{"formula": "monoclinic HfO2", "sg": "P2_1/c, #14", "case": "Sr_Hf–C_O, charge +2, on the O site with 3 Hf at 2.04 to 2.14 Å, atom: Sr with 7 O at 2.27 to 3.00 Å, part of the defect", "xc": "PBEsol ΔSCF on r2SCAN geometries", "remark": "such values missed their lab check, which had only other elements", "Sr 3d core-level shift with respect to Sr_Hf in the -2 charge state [eV]": 2.16}